{"formula": "amorphous InGaZnO4", "case": "Zn atom (bonded to 5 O; 3.58 Å from the defect) at interstitial H (charge +1; as a hydroxyl; nearest metals Zn at 2.5 Å, In at 2.6 Å, Ga at 3.0 Å, In at 3.0 Å and In at 3.2 Å)", "xc": "HSE06 on r2SCAN geometries", "remark": "such values missed their lab check; a learned potential made the glass; includes a lasting rearrangement of the glass", "C_Q(⁶⁷Zn) [MHz]": 22.3}